According to r2SCAN on HSE06 geometries, Cu on Zn's site next to Sn on Zn's site in wurtzite ZnO (P63mc) (charge +2, spin 1/2, about C1 symmetry, nucleus: Cu with 4 O at 1.89 to 2.30 Å, part of the defect and with the most spin) (remark: transition-metal guests' couplings missed their lab check; much of the isotropic part may be the PAW potential's error; the orbital term is left out, and may be large) has a ⁶³Cu isotropic hyperfine constant of -232 MHz.